{"compound": "wurtzite Al0.75Sc0.25N with Si on 2.08% of the cation sites and C on 2.08% of the anion sites", "system": "stress-free, one quasi-random Al35Sc12SiCN47 cell", "method": "GGA-PBEsol", "longitudinal sound speed along c at open circuit [km/s]": 9.00}